Crystal & Symmetry & Theory & Elastic shear modulus [GPa] & Young's modulus of elasticity [GPa] \\
\hline
Ta3Zn3N & Fd-3m & r²SCAN & 120 & 301 \\